{"compound": "*Al(C2H5)3Cl → *Al(C2H5)3 + *Cl on the Al/Ni-terminated NiAl(110) facet", "method": "rev-vdW-DF2", "remark": "this method missed its lab check; only an estimate, as no saddle converged", "transition-state energy relative to the adsorbed reactant [eV]": 0.43}
{"compound": "wurtzite AlN", "system": "oxygen-oxygen pair (O_N–O_N), in its lowest form at each charge", "method": "r2SCAN", "remark": "not checked against measurements", "lowest eigenvalue of the elastic dipole tensor in charge state -2, with the Fermi level at the VBM (positive for lattice expansion) [eV]": -1.7, "intermediate principal component of the defect elastic dipole in charge state -2, Fermi energy at the valence-band maximum, positive for a defect that expands the host [eV]": 21.4, "largest principal value of the elastic dipole tensor in charge state -2 with the Fermi level at the VBM (positive for lattice expansion) [eV]": 22.9}
{"compound": "gas-phase electron-impact dissociative ionization WF4(OH) + e⁻ → F⁺ + WF3(OH) + 2e⁻", "method": "B2GP-PLYP-D3(BJ)//ωB97X-D3(BJ)", "remark": "not checked against measurements", "Eth (thermochemical, 0 K) [eV]": 22.20}
{"compound": "3C-SiC", "space_group": "F-43m", "system": "Se on C's site", "method": "r2SCAN", "Bader charge of the Se atom in charge state +2 [e]": -1.55, "Bader charge of the Se atom in charge state +1 [e]": -1.51}
{"compound": "SiH4 adsorbed on Si0.5Ge0.5(100)-(2×1), with one Cl on each dimer atom", "system": "coverage 0.82 per nm², intact", "method": "r2SCAN+rVV10", "remark": "one random arrangement of the alloy", "smallest interatomic distance between non-bonded adsorbate Si and surface Cl atoms [Å]": 3.62, "maximum adsorption-induced Si–H bond length change [Å]": 0.002}
{"compound": "wurtzite ZnO", "space_group": "P63mc", "system": "interstitial Li", "method": "HSE06", "shortest Li–O bond length, q = +1 [Å]": 1.91}
{"compound": "cubic RhAl", "space_group": "Pm-3m", "system": "interstitial carbon diffusion", "method": "r2SCAN", "remark": "not checked against measurements", "migration barrier for 3D diffusion without ZPE correction [eV]": 0.44, "ZPE-corrected migration barrier for 3D diffusion [eV]": 0.40}
{"compound": "amorphous indium gallium zinc oxide with an atomic ratio of In:Ga:Zn = 10:1:1", "system": "In atom (bonded to 6 O at 2.17 to 2.28 Å), defect-free, quenched sample 2", "method": "r2SCAN with semicore states", "remark": "such values missed their lab check, which had only other elements; a learned potential made the glass", "¹¹⁵In NMR quadrupolar coupling parameter C_Q [MHz]": -157}